First-principles data

AsNb₆P₅(010) slab in Imm2, thickness t = 10.1 Å by DFT (PBE) (remark: doubtful: it includes the strain energy of another functional's geometry) -> surface formation energy 2.80 J/m²
CoNi₂(100) slab in C2/m, thickness t = 6.0 Å by MEAM (force field) -> surface formation energy 1.70 J/m²
NTiZr(100) slab in Cmmm, thickness t = 10.4 Å by PET-MAD-S 1.6 (machine-learned potential) -> surface formation energy 2.17 J/m²
L10 NiFe in P4/mmm, (110) surface, 10.5 Å film by DFT (PBE) (remark: doubtful: it includes the strain energy of another functional's geometry) -> surface formation energy 2.37 J/m²